Simulation summary

compound & symmetry & system & theory & remark & result \\
\hline
Au2In2SnSb & No. 25 & - & MACE-MPA-0 (machine-learned potential) & - & compression modulus 60 GPa \\
Cd3HgTe4 & No. 160 & - & r²SCAN+rVV10 & doubtful: it includes the strain energy of another functional's geometry & formation energy -0.42 eV/atom \\
YScN2 & No. 123 & under +5.4% shear between [001] and [110] & GGA-PBE & - & calculated Eg 0.00 eV \\
LaCu2 & P6/mmm & - & GGA-PBEsol & without LO-TO splitting & top zone-centre optical mode 193 cm⁻¹ \\
anatase-type tin dioxide & No. 141 & - & PET-OMAD-S (machine-learned potential) & - & relative total energy (P6222 phase taken as zero) -413.7 meV/atom \\
BaHo2FeS5 & No. 140 & - & GGA-PBE & - & average volume per atom 21.8 Å³/atom \\
Bi2SiWO8 & No. 6 & - & GGA-PBE & doubtful: it includes the strain energy of another functional's geometry & formation energy -1.80 eV/atom \\
SrZrSi2 & No. 38 & - & PET-OMat-S (machine-learned potential) & - & lowest optical phonon frequency at Γ (imaginary shown as negative) 124.0 cm⁻¹ \\
Ni2GeSi & P21/m & -2.4% uniaxial strain along [100] & GGA-PBE & - & near-Fermi-level density of states (DOS, window half-width ≈ 0.2 eV) 0.289 states/eV per atom \\
Mn2CO & R-3m & - & GGA-PBE & - & near-Fermi-level density of states (DOS, window half-width ≈ 0.2 eV) 0.373 states/eV per atom; average Fermi velocity 3.720 10⁵ m/s; spin polarization ratio near the Fermi energy -30.80 %; largest atomic spin magnetic moment 2.948 μB \\
Li2TaNbS6 & No. 146 & (0001) in-plane biaxial strain of -1% & PET-OMat-S (machine-learned potential) & - & average volume per atom 19.5 Å³/atom \\
GaAlN2 & No. 156 & - & SevenNet-0 (machine-learned potential) & - & formation energy -0.99 eV/atom \\